Simulation summary

At the EAM (force field) level, FeCo3Pd3 in #160 shows a min. optical phonon freq. at Γ (imag. as negative) of 46.74 cm⁻¹.
At the PBEsol level, Ru3CoCu6Al2 in #8 ([010] axis strained uniaxially by +1.5%) shows a computed energy band gap of 0.00 eV.
At the TASK level, CePt2Zn3 in #191 ((0001) biaxial strain, ε = -3%) shows a magnetization M of 0.12 μB per atom.
According to r2SCAN, Co3Pt2Cu in #12 ((001) biaxial strain, ε = -0.75%) has a magnetization M of 1.05 μB per atom.
At the r2SCAN level, Ta5W2 in #12 ((001) biaxial strain, ε = -0.5%) shows a density of states within about 0.2 eV of the Fermi energy of 0.873 states/eV per atom, a strain-induced change in total energy of 1.038 meV per atom and an average of the two in-plane principal stresses (tension taken as positive) of -1.907 GPa.
At the r2SCAN level, NbPtGe in Pnma shows an elastic Debye temperature θ_D of 289.3 K.
According to PET-OMat-S (machine-learned potential), Be4FeSi in #216 has a volume of 8.4 Å³ per atom.
At the r2SCAN+D3(BJ) level, C3H3N7O3 in #2 (remark: doubtful) shows an effective mass of electrons of 8.98 m_0.
At the AM05 level, Pt2RhAl3 in #123 shows a volume of 14.0 Å³ per atom.
At the WC level, Ba2LaTaO6 in #12 (+1% [100] uniaxial strain, lateral dimensions fixed) shows a computed energy band gap of 3.51 eV.
According to PBEsol, a two-dimensional crystal of TiSn2Se6 has a work function Φ of 5.70 eV.
According to rMS-RPBEl, FePt6Cd in #123 has a computed energy band gap of 0.00 eV.